Calculated properties

* Sc2CrFe3 [No. 194]: r²SCAN mean Bader basin volume (Sc) 11.2 Å³, mean Bader basin volume (Cr) 15.9 Å³, mean Bader basin volume (Fe) 17.3 Å³
* C24H40N2O12 [No. 2]: r2SCAN+rVV10 mean Bader basin volume (C) 9.1 Å³, mean Bader basin volume (H) 4.8 Å³, mean Bader basin volume (O) 17.2 Å³, mean Bader basin volume (N) 10.5 Å³
* Hf2Al3Ge2 [C2/m]: r²SCAN mean Bader basin volume (Hf) 15.7 Å³, mean Bader basin volume (Al) 14.4 Å³, mean Bader basin volume (Ge) 22.9 Å³
* RaSrSi [Pnma]: r²SCAN mean Bader basin volume (Ra) 38.1 Å³, mean Bader basin volume (Sr) 23.1 Å³, mean Bader basin volume (Si) 52.6 Å³
* YZr2Cu4Ge4 [No. 71]: r²SCAN mean Bader basin volume (Y) 15.1 Å³, mean Bader basin volume (Zr) 14.8 Å³, mean Bader basin volume (Cu) 13.8 Å³, mean Bader basin volume (Ge) 19.8 Å³
* Na2NpSnS4 [No. 10]: r²SCAN mean Bader basin volume (Na) 9.7 Å³, mean Bader basin volume (Np) 19.5 Å³, mean Bader basin volume (Sn) 21.9 Å³, mean Bader basin volume (S) 32.2 Å³
* Ca11Bi10 [I4/mmm]: r2SCAN+rVV10 mean Bader basin volume (Ca) 16.0 Å³, mean Bader basin volume (Bi) 48.4 Å³
* Au2MnSn [No. 123]: r²SCAN mean Bader basin volume (Au) 22.1 Å³, mean Bader basin volume (Mn) 11.8 Å³, mean Bader basin volume (Sn) 19.5 Å³
* Tl6AtBr5 [No. 12]: r2SCAN+rVV10 mean Bader basin volume (Tl) 33.1 Å³, mean Bader basin volume (At) 52.0 Å³, mean Bader basin volume (Br) 39.0 Å³
* V3Rh6Ga [No. 11]: r²SCAN mean Bader basin volume (V) 9.4 Å³, mean Bader basin volume (Rh) 16.1 Å³, mean Bader basin volume (Ga) 10.9 Å³
* La3MgAlTe7 [No. 173]: r2SCAN+rVV10 mean Bader basin volume (La) 23.5 Å³, mean Bader basin volume (Mg) 6.5 Å³, mean Bader basin volume (Al) 7.8 Å³, mean Bader basin volume (Te) 42.5 Å³
* Pb2TmSbO6 [No. 12]: r²SCAN mean Bader basin volume (Pb) 20.4 Å³, mean Bader basin volume (Tm) 11.7 Å³, mean Bader basin volume (Sb) 8.7 Å³, mean Bader basin volume (O) 13.2 Å³
* LaNiCuSn2 [No. 129]: r²SCAN mean Bader basin volume (La) 22.8 Å³, mean Bader basin volume (Ni) 16.9 Å³, mean Bader basin volume (Cu) 16.8 Å³, mean Bader basin volume (Sn) 23.7 Å³
* RbLiUCl6 [No. 163]: r2SCAN+U mean Bader basin volume (Rb) 29.3 Å³, mean Bader basin volume (Li) 3.8 Å³, mean Bader basin volume (U) 19.1 Å³, mean Bader basin volume (Cl) 35.1 Å³
* ScPuBr4 [No. 2]: r2SCAN+rVV10 mean Bader basin volume (Sc) 13.4 Å³, mean Bader basin volume (Pu) 23.4 Å³, mean Bader basin volume (Br) 35.5 Å³
* Ni2Ge [No. 2]: r²SCAN mean Bader basin volume (Ni) 11.1 Å³, mean Bader basin volume (Ge) 12.8 Å³